Computed values

Compound; System; Theory; VBM depth below vacuum [eV]
corundum-type Ga₂O₃; (0001) facet, 9.0 Å film; PBEsol; 6.95